First-principles data

compound  space group  system  theory  remark  Zr-91 spin-dipolar hyperfine constant A_dip (A∥ = A_iso + 2A_dip) [MHz]
monoclinic ZrO2  P21/c  Ge on Zr's site next to Nb on Zr's site, charge -2, spin 1/2, about C1 symmetry, nucleus: Zr with 7 O at 2.05 to 2.28 Å, 3.42 Å from the atom with the most spin  PBEsol on HSE06 geometries  hardly checked against measurements for such a metal; the isotropic part lacks core polarization  -0.65
HfZrO4  #7  Sc incorporated on the Hf sublattice next to Y incorporated on the Hf sublattice (ScHf–YHf), polar orthorhombic phase, Hf and Zr in alternate (001) planes, charge -1, spin 1/2, about C1 symmetry, nucleus: Zr with 7 O at 2.04 to 2.24 Å, 2.14 Å from the atom with the most spin  HSE06 hybrid DFT  this charge is never the stable one; the isotropic part lacks core polarization  0.36